## loss of one O atom from adsorbed CCO to the Mo(110) surface, leaving C2* and O*
r2SCAN+rVV10//rev-vdW-DF2 results
remark: the same calculation in rev-vdW-DF2 missed its lab check
ETS − EIS, with the adsorbed reactant as initial state: 0.51 eV

## loss of one H atom from adsorbed CH3CHOH to the Ru(0001) surface, leaving CH2CHOH* and H*
rev-vdW-DF2 results
remark: this method missed its lab check
ETS − EIS, with the adsorbed reactant as initial state: 0.44 eV

## dissociation step *Al(CH3)F → *AlF + *CH3 on the (110) facet of NiAl terminated by both Al and Ni
rev-vdW-DF2 results
remark: this method missed its lab check
ETS − EIS, with the adsorbed reactant as initial state: 0.91 eV

## reaction Mo(N(CH3)2)4* → Mo(CH3NCH2)(N(CH3)2)3* + H* on Si-terminated tetragonal MoSi2(112) precovered with 15.7 Si per nm², A = 1.65 nm²
optB88-vdW//rev-vdW-DF2 results
remark: the same calculation in rev-vdW-DF2 missed its lab check on clean surfaces' barriers; the surface itself rearranges; the layer rearranges into a lower form than its reference; an adsorbed state may be short-lived; the barrier may be too high, as the path starts above the reactants' lowest state; the search may have missed a lower arrangement of the layer; the layer is metastable
ETS − EIS, with the adsorbed reactant as initial state: 1.54 eV

## CHCHC* → CHC* + CH* step on the Ni-terminated (100) facet of δ-Ni2Si, indexed with b < a < c
rev-vdW-DF2 results
remark: this method missed its lab check
ETS − EIS, with the adsorbed reactant as initial state: 1.95 eV

## loss of one H atom from adsorbed HCOOH to the Rh(111) surface, leaving COOH* and H*
r2SCAN+rVV10//rev-vdW-DF2 results
remark: the same calculation in rev-vdW-DF2 missed its lab check; the saddle is mainly another motion than the bond's breaking; the slab's lower magnetic state isn't used
ETS − EIS, with the adsorbed reactant as initial state: 0.41 eV
apparent activation barrier, referenced to the gas-phase reactant: -0.53 eV

## cyclo[CH2CH2CH2CH2CH2CH2CHCH]_ads → cyclo[CH2CH2CH2CHCH2CH2CHCH]_ads + H_ads at the iridium (211) surface
RPBE//rev-vdW-DF2 results
ETS − EIS, with the adsorbed reactant as initial state: 1.13 eV
apparent activation barrier, referenced to the gas-phase reactant: 0.01 eV

## the reaction SiH2Cl* → SiH2* + Cl* on Si-terminated C54-TiSi2(111)
optB88-vdW//rev-vdW-DF2 results
remark: the same calculation in rev-vdW-DF2 missed its lab check
ETS − EIS, with the adsorbed reactant as initial state: 0.15 eV